Simulation summary

| Crystal | Case | Method | Charge of the departing H atom in the intrinsic atomic orbital basis [e] | Wiberg bond order (WBO) of the forming silicon–oxygen bond |
|---|---|---|---|---|
| first transition state in the aqueous cleavage of the Si-H bond of Si(OSiH3)3-H (a cluster model of silicon's native oxide) by water (helped by ethylenediamine) | 3 further explicit waters, etchant at 1 mol/L, associative path; at this point: Si-O forms and H transfer | ωB97M-V/SMD//B3LYP-D4 | -0.20 | 0.26 |